DFT results

crystal, space group, method, remark, formation enthalpy [eV atom⁻¹]
CoNi6Cu5, No. 71, r2SCAN meta-GGA, -, 0.1
TiNbAlC, No. 187, SevenNet-0 (machine-learned potential), -, -0.7
Cu2RhCl6, No. 148, r2SCAN+D3(BJ), -, -0.7
Sr2Ir, No. 12, r2SCAN-L, -, -0.2
PZT 50/50 (Pb2ZrTiO6), No. 123, revTPSS, -, -2.4
Zr3IrCoNiAl3, No. 189, DFT-LDA, doubtful: it includes the strain energy of another functional's geometry, -0.7
Sn4GeTe5, No. 139, DFT (PBEsol), -, -0.2
Nb2IrGa3, No. 166, r2SCAN meta-GGA, -, -0.5
HfPd9Ga2, No. 123, DFT (PBEsol), -, -0.6
La3RuSn, No. 69, r2SCAN meta-GGA, -, -0.5
Sc6MnGeN, No. 216, r2SCAN meta-GGA, doubtful: it includes the strain energy of another functional's geometry, -0.7
Al3B3N4As2, No. 38, vdW-DF-cx, doubtful: it includes the strain energy of another functional's geometry, -0.2
Al5PBi2Sb2, No. 119, HSE06 hybrid DFT, doubtful: it includes the strain energy of another functional's geometry, -0.2
TaI3Br, C2/m, r2SCAN+D3(BJ), -, -0.9
TiWMo2Co12, No. 187, DFT (PBEsol), -, -0.2
Sc2Cu2Ga, P4/mbm, PET-MAD-S 1.6 (machine-learned potential), -, -0.4
ScInN2, R-3m, r2SCAN meta-GGA, -, -1.1
VRu4Ge3, No. 139, PET-OMat-S (machine-learned potential), -, -0.3
InGa6P3Sb4, No. 160, r2SCAN meta-GGA, -, -0.2
Mg3InSn4, No. 47, r2SCAN meta-GGA, -, 0.0
CdSn2ZnO4, No. 44, vdW-DF-cx, -, -1.2
Y4HfRh5, No. 123, DFT-LDA, doubtful: it includes the strain energy of another functional's geometry, -0.8
Pd5Al2, No. 15, SCAN, doubtful: it includes the strain energy of another functional's geometry, -0.8
GeCl2F, No. 139, HSE06 hybrid DFT, -, -1.2